DFT results

the reaction Mo(CH3C(CH2)(CH3)N)((CH3)3CN)* → Mo((CH3)3CN)* + CH3C(CH2)(CH3)N* on Mo/N-terminated β-Mo2N(001) was studied in harmonic transition-state theory on optB88-vdW//rev-vdW-DF2 (remark: the same calculation in rev-vdW-DF2 missed its lab check on barriers; the program warned about an electronic state), where its 200 °C forward rate constant, log10(k/s⁻¹) equals -3.2, its 300 °C forward rate constant, log10(k/s⁻¹) equals -0.4, its 400 °C forward rate constant, log10(k/s⁻¹) equals 1.6 and its log10 of the reverse reaction rate per site in s⁻¹ at unit coverages and 300 °C equals 9.6.
Within r²SCAN on r²SCAN+rVV10 geometries, Y_Hf at the 180° domain wall on (110) in polar orthorhombic Hf0.5Zr0.5O2 (space group Pca2_1) (with the tetragonal pattern reversed and the polar layers in register, cations ordered in planes that alternate along c, charge -1, defect at (0.5, 0.5, 0) of the non-polar parent's cell, one defect per 74 Å² of wall) (remark: not checked against measurements; uncorrected for its images' field, which can attract the wall) is found to have a domain-wall binding energy of the defect (positive = bound) of 0.094 eV and an abs(ΔE) between the two domains of 0.001 eV.
Within DD-RSH-CAM, Mo replacing Nb (Mo(Nb)) in zeta-niobia is found to have a nearest-neighbour distance dNN of Mo (neighbour: O), charge -2 of 1.99 Å, a Mo off-site displacement, q = -2 of 0.17 Å, a nearest-neighbour distance dNN of Mo (neighbour: O), charge -3 of 2.01 Å and a Mo off-site displacement, q = -3 of 0.23 Å.
gaseous ZrOI2⁺ (doublet, cation of: diiodooxozirconium) was studied in ωB97X-D3(BJ), where its Zr Hirshfeld charge equals 0.98 e, its O Hirshfeld charge equals -0.35 e, its per-atom I Hirshfeld charge equals 0.19 e, its Hirshfeld spin population on the Zr atom equals 0.01, its Hirshfeld spin population on the O atom equals 0.00 and its Hirshfeld spin population on each I atom equals 0.49.
gaseous NbCl5(AsH3) (name: (arsine)pentachloroniobium) was studied in ωB97X-D3(BJ), where its θ_max(Cl–Nb–Cl) equals 161 °.
gaseous tBu-dad (name: 1,4-di-tert-butyl-1,4-diazabutadiene) was studied in r²SCAN-D4//ωB97X-D3(BJ) (remark: the ion is at best metastable), where its first adiabatic ionization energy equals 8.02 eV.
RhCl2⁻ formation by electron attachment to gas-phase RhOCl2 with loss of a neutral oxygen atom was studied in B2GP-PLYP-D3(BJ)//ωB97X-D3(BJ) (remark: not checked against measurements), where its 0 K thermochemical limit for the reaction equals 0.58 eV.
HI adsorbed on the bare (0001) facet of Ru (intact molecule, surface coverage 0.99 nm^-2) was studied in vdW-DF2 (remark: at best metastable, as a reacted form is lower in r2SCAN+rVV10), where its shortest I-Ru bond length between adsorbate and surface equals 2.89 Å.
Within r²SCAN+SOC + Boltzmann transport with a constant mean free path, SrZn5 in #191 (r2SCAN-relaxed structure) (remark: the same calculation in r2SCAN missed its lab check) is found to have a 1/(e·abs(mean RH)) at 295 K of 5.13 ×10²² cm⁻³ and a ratio of Hall mobility to mean free path (in nm) at 295 K of 0.982 cm²/Vs.
MnO⁻ formation by electron attachment to gas-phase MnO2 with loss of a neutral oxygen atom was studied in ωB97M-V//ωB97X-D3(BJ) (remark: not checked against measurements; unsure, as CCSD(T) disagrees), where its 0 K thermochemical limit for the reaction equals 2.38 eV.
a free-standing (111) slab of polar orthorhombic (Pca21) HfO2 with 5 cation layers (polar axis c, with 1 × (O²⁻ added on the positive face and O²⁻ taken off on the negative face) per 45 Å² cell) was studied in r²SCAN+rVV10 (remark: not checked against measurements), where its CN_eff (cation layer 1 from the polarization's positive face) equals 5.5, its CN_eff (cation layer 2 from the polarization's positive face) equals 6.6, its CN_eff (cation layer 3 from the polarization's positive face) equals 7.0, its CN_eff (cation layer 4 from the polarization's positive face) equals 6.6 and its CN_eff (cation layer 5 from the polarization's positive face) equals 5.4.
gaseous Zr(CH2SiMe3)Cl2 (name: dichloro(trimethylsilylmethyl)zirconium) was studied in ωB97M-V//ωB97X-D3(BJ) (remark: not checked against measurements; a ground state's spin is unsure), where its adiabatic electron affinity EA_ad equals 1.20 eV.
Interstitial N in wurtzite AlN in P63mc (charge 0, spin 1/2, about Cs symmetry, nucleus: Al with 4 N at 1.84 to 1.87 Å, 1.84 Å from the atom with the most spin) was studied in r²SCAN on HSE06 geometries, where its ²⁷Al CQ equals 5.18 MHz and its spin density integrated over the atom's Voronoi cell equals 0.007 electrons.
Hf randomly substituted for Si in HfSi2 (hafnium disilicide) in #63 (9% of Si sites, equivalent to 5.9 per 100 total lattice sites) was studied in DFT-PBEsol (remark: many defects may have changed form on relaxing; a cell changed shape, which a film might not allow), where its density ρ equals 8.79 g/cm^3 and its ΔV/V0 vs. the defect-free crystal with equal site count (uncertainty ≥ 0.5 percentage points) equals 3.6 %.
an interstitial O2 molecule in amorphous In-Zn oxide (In:Zn = 1:2) (at a site beside a void where it rests at charge 0 as a triplet O2 molecule, with O bonded to In at 2.52 Å, In at 2.55 Å, and O bonded to Zn at 2.49 Å) was studied in DFT-HSE06 (remark: a learned potential made the glass; not checked against measurements, and a related check on crystals missed; one site in one model; includes a lasting rearrangement of the glass), where its correlation energy U equals 0.07 eV.
RhCl(PF3)2 adsorbed on the Rh(111) surface precovered with 6.4 × 10^14 CH3/cm² (in-plane cell area 1.57 nm²) was studied in RPBE//rev-vdW-DF2 (remark: the same calculation in rev-vdW-DF2 missed its lab check on clean surfaces), where its ΔE_ads (negative for stable adsorption) equals -0.51 eV.
the oxidation of the Ga–As bond in the GaAs cluster model Ga(OH)2(H2O)-AsH2 by H2O2 in aqueous solution (1 further explicit water, etchant at 1 mol/L, multistep oxidation) was studied in r²SCAN-D4/SMD//B3LYP-D4 (remark: this method missed its lab check; no saddle was found, so a constrained structure stands in for it; includes the metal's uptake of water; the metal may hold too few waters), where its ΔG of TS2 vs. separated reactants (Ga–As cleavage, 25 °C) equals -216.6 kJ mol⁻¹.
Within ωB97X-D3(BJ), gaseous RhH(CH3)Cl(PF3)2 is found to have a dipole moment of 3.79 D.
Within RPBE//r²SCAN+rVV10, a neutral In atom on Ga's site in H-precovered GaN(0001) (fractional H surface coverage 0.75, slab supercell with 1.05 nm² surface area per side) (remark: r2SCAN+rVV10 missed its lab check) is found to have a segregation energy from the fifth atomic layer to the top atomic layer (a covered site) (negative if favourable) of -0.44 eV, a segregation energy from the fifth atomic layer to the top atomic layer (a threefold site) (negative if favourable) of -0.15 eV and a seg. energy (5th → 3rd atomic plane, negative if the 3rd is preferred) of -0.04 eV.
Within RPBE//rev-vdW-DF2, SiH2SiH2 adsorbate on the silicon-terminated (111) face of TiSi2 in the C54 structure (remark: the same calculation in rev-vdW-DF2 missed its lab check) is found to have a reaction energy of formation from gaseous SiH4 and gaseous H2 of 0.20 eV.
In_Hf defect near the interface between amorphous HfO2 and the amorphous InGaZn4O7 beneath it (layer: amorphous HfO2, distance from interface 1: 0.7 Å, bonded atoms: 5 O) was studied in TASK (remark: one site in one model; shallow levels aren't counted), where its thermodynamically stable charge state with EF at the valence band maximum of amorphous InGaZn4O7 equals 1 e and its charge state of lowest formation energy at the conduction band minimum of amorphous InGaZn4O7 equals -1 e.
Within PBE0-D3(BJ), gaseous In(iPr)Cl2 is found to have an In-C bond length (central atom to ligand) of 2.164 Å, an In-Cl bond length (central atom to ligand) of 2.333 Å, an intrinsic atomic orbital charge on the central In of 0.95 e and a q_Bader(In), central atom of 1.41 e.
Within ωB97M-V//ωB97X-D3(BJ), the gas-phase ion-pair formation e⁻ + Hf(MeCp)2Me(OMe) → Hf(MeCp)Me(OMe)⁺ + MeCp⁻ + e⁻ (remark: not checked against measurements) is found to have a 0 K thermochemical limit for the reaction of 8.23 eV.
Sn on C's site in 4H-SiC in P63mc (4H polytype, hexagonal (h) C site, charge +2, no free-carrier scattering, 1e20 defects/cm³) was studied in r²SCAN + T-matrix and Boltzmann transport (remark: this method missed its lab check on dopants that give free carriers; rough, as its electronic state depends on the k-points), where its average mass-only phonon-defect scattering rate at 2 THz equals 1.3 ns⁻¹, its average mass-only phonon-defect scattering rate at 3 THz equals 11 ns⁻¹, its average mass-only phonon-defect scattering rate at 4 THz equals 78 ns⁻¹, its average mass-only phonon-defect scattering rate at 6 THz equals 310 ns⁻¹, its average mass-only phonon-defect scattering rate at 8 THz equals 79 ns⁻¹ and its average mass-only phonon-defect scattering rate at 12 THz equals 76 ns⁻¹.
w-ZnO with 4.17% La and 2.08% compensating vacancies on the cation sublattice (0 GPa, Zn45La2O48 quasirandom supercell, single configuration) was studied in DFT (LDA) (remark: not checked against measurements), where its unit-cell edge length a equals 3.199 Å and its cell parameter c equals 5.190 Å.
Within r²SCAN-D4//PBE0-D3(BJ), the gas-phase reaction ZnEt2(PMe3) → ZnEt2 + PMe3 (remark: not checked against measurements) is found to have a bond dissociation energy at 298 K (as an enthalpy) of 36.5 kJ mol⁻¹.
the reaction NH2Cl(g) + e⁻ → NH2⁺(g) + Cl(g) + 2e⁻ was studied in r²SCAN-D4//ωB97X-D3(BJ) (remark: not checked against measurements), where its 0 K thermochemical limit for the reaction equals 13.53 eV.
Within DD-PBE0 on HSE06 geometries, Ag on Si's site in diamond cubic Si in Fd-3m (charge -2, spin 1/2, about C1 symmetry, nucleus: Si with 4 Si at 2.35 to 2.36 Å, 3.84 Å from the atom with the most spin) (remark: the isotropic part lacks core polarization) is found to have an A_iso(²⁹Si) of -19.8 MHz and a ²⁹Si dipolar hyperfine coupling T (A∥ = a_iso + 2T) of -2.86 MHz.
Within DFT-r2SCAN, F on O's site next to a vacancy of O in Si2N2O in Cmc21 (charge +1) (remark: such values missed their lab check; the frozen core may make Si's shifts 10 to 20% too large) is found to have an initial-state Si 2p core-level binding energy shift relative to the pristine crystal, averaged over 2 atoms at 2.8 Å from the defect center (lower value of 2 inequivalent site types at that distance) of 0.57 eV and an initial-state Si 2p core-level binding energy shift relative to the pristine crystal, averaged over 2 atoms at 2.8 Å from the defect center (higher value of 2 inequivalent site types at that distance) of 1.48 eV.
F⁻ attack on the germanium model cluster Ge(GeH3)F2-GeH3 with Ge–Ge bond rupture in aqueous solution (microsolvated by 3 extra waters, 1 mol/L etchant, associative route) was studied in PBE0-D3(BJ)/SMD//B3LYP-D4 (remark: this method missed its lab check; B3LYP-D4 and ωB97M-V disagree, so the saddle may be misplaced; ωB97M-V's barriers for Ge and SiGe are far above those from measured etch rates), where its ΔG‡ at 25 °C (maximum rise in G from the reactants or any prior minimum) equals 132.5 kJ mol⁻¹ and its per-bond log10 TST rate (rate in s⁻¹) for 1 M etchant at T = 25 °C equals -10.4.
the reactant complex of the gas-phase reaction CH3C(O)OH + SiH(OSiH3)3 → H2 + Si(OSiH3)3(OC(O)(CH3)) (singlet; second reactant: a molecular model of a hydride; surface modeled: silica) was studied in ωB97X-D3(BJ), where its molar entropy at 298 K and 1 bar referenced to the isolated reactants equals -160.1 J/(mol K) and its net Hirshfeld charge on the first reactant moiety equals 0.03 e.
an adlayer of atomic H on Al/Cu-terminated θ-CuAl2(101) (1.41 nm² cell) was studied in rev-vdW-DF2 (remark: not checked against measurements; lies above a mixture of thinner and denser layers in rev-vdW-DF2), where its mean energy of formation per adsorbate from H2(g) at 8.5 per nm² equals -0.12 eV.